First-principles data

| compound | space group | system | method | remark | isotropic on-site force constant of Ir [eV/Å²] |
|---|---|---|---|---|---|
| cubic carbon (C) | Fd3̄m | Ir substitutional, net charge +1 e | HSE06 | from a small supercell, whose images affect the defect strongly | 56.1 |